First-principles data

clean Si(001)-2x1 with its in-plane lattice constant changed by +3.0%, neutral Bi atom on Si's site, 2.51 nm² cell by r²SCAN+rVV10 (remark: this method missed its lab check; a bare dimer is flat rather than buckled in some state; on this stretched face a flat dimer may be lower; the reference has a trapped carrier, so it depends on that one's depth) → energy of the atom in the second layer relative to the ninth layer -0.61 eV, ΔE$_{seg}$ (L9 → L3, trough site between dimer rows), <0 favourable -0.49 eV, E(layer 4, between dimer rows) − E(layer 9) -0.43 eV, energy change on moving the atom from the ninth to the sixth layer -0.14 eV